Calculated properties

PBE gives Mg2Zn3CdO6 (Cm) a mean Zn–neighbor distance (4 nearest neighbors) of 2.021 angstrom and a mean Cd–neighbor distance (4 nearest neighbors) of 2.191 angstrom.
PBE gives the (010) surface of PbSi2Ge3 (Imm2) (18.3 Å film) a calculated bandgap energy of 0.0 eV.
LDA predicts that ordered YCI0.5Br0.5 (Cm) (remark: doubtful: it includes the strain energy of another functional's geometry) has an enthalpy of formation of -1.2 eV per atom.
PBE predicts that the (001) face of CoNiSi4 (C2/m) (12.9 Å film) (remark: doubtful: it includes the strain energy of another functional's geometry) has a surface energy γ of 1.7 J/m².
PW91 predicts that the (001) face of rock-salt ZrN (Fm-3m) (11.4 Å film) (remark: doubtful: it includes the strain energy of another functional's geometry) has a surface energy γ of 1.4 J/m².
PBEsol predicts that the (110) face of ordered Sr0.5Ca0.5Te (P4/mmm) (19.4 Å film) has a surface energy γ of 0.3 J/m².
When VO2 (P21/c) is measured, the work function is 4.81 eV. r2SCAN predicts that the (100) face of B-phase VO2 (17.2 Å film) has a workfunction of 4.9 eV.
PET-OMat-S+D3(BJ) (machine-learned potential) predicts that BiSbTe3 (R3m) has a compression modulus of 35 GPa.